First-principles data

MoO(C2H5)F3 adsorbed on the Mo(110) surface was studied in rev-vdW-DF2 (remark: some starts fell apart, so it may be short-lived), where its d_C–H of the adsorbed species equals 1.17 Å, its r(C–C) within the adsorbate equals 1.52 Å, its length of the longest Mo-F bond within the adsorbed species equals 2.15 Å and its d_Mo–O of the adsorbed species equals 2.13 Å. Within rev-vdW-DF2, C2H6 on Al-terminated RuAl(100) is found to have a d_C–H of the adsorbed species of 1.10 Å and a r(C–C) within the adsorbate of 1.52 Å. SiF3CH3 adsorbed on the W(110) surface was studied in rev-vdW-DF2, where its d_C–H of the adsorbed species equals 1.10 Å, its d_C–Si of the adsorbed species equals 1.83 Å and its length of the longest Si-F bond within the adsorbed species equals 1.60 Å. Within rev-vdW-DF2, SiF3CH3 on Si-terminated NbSi2(10-12) is found to have a d_C–H of the adsorbed species of 1.10 Å, a d_C–Si of the adsorbed species of 1.83 Å and a length of the longest Si-F bond within the adsorbed species of 1.60 Å. Within rev-vdW-DF2, CH3F on Ni/Si-terminated NiSi(111) is found to have a d_C–H of the adsorbed species of 1.10 Å and a d_C–F of the adsorbed species of 1.41 Å. CH4 on the silicon-terminated PtSi(011) surface, Miller index referred to axes b < a < c was studied in rev-vdW-DF2, where its d_C–H of the adsorbed species equals 1.10 Å. Within rev-vdW-DF2, CH3N(C)CH2CH2N(CH2)CH3 on Al/Co-terminated CoAl(110) is found to have a d_C–H of the adsorbed species of 1.18 Å.